{"compound": "a-Al2SiO5", "system": "one Kr atom, at one cell's bottleneck, in a ring of 5 Al, 1 Si and 6 O atoms, centred 1.09 Å from the nearest atom of the undisturbed glass, closest contact Kr to Al 2.42 Å", "method": "r2SCAN+rVV10", "remark": "not checked against measurements; a learned potential made the glass; bonds of the glass change; counted from a lower form of the glass", "Ea for diffusion (highest transition state on the easiest route through the glass vs. the most stable site) [eV]": 4.12}